Computed values

Task: estimate the DFT-PBEsol result for GeLa₃S₂ in C2/m (C2/m order).
Answer: density of electronic states g(E) within roughly 0.4 eV on either side of the Fermi level 0.362 states/eV per atom and E − E(Immm ordering) 10.99 meV atom⁻¹

Task: estimate the DFT-r2SCAN result for Hg3Cu7 in C2/m.
Answer: mean Hg-site bond distance (CN = 12) 2.751 angstrom

Q: What does rVV10 give for HfPt₂Se₃Te₃ in P3m1 (remark: without LO-TO splitting)?
A: The highest-frequency Γ mode without LO–TO splitting is 205 cm-1.

Task: estimate the DFT-r2SCAN result for Ti2TaSn in P42/mmc.
Answer: density of electronic states g(E) within roughly 0.2 eV on either side of the Fermi level 1.553 states/eV per atom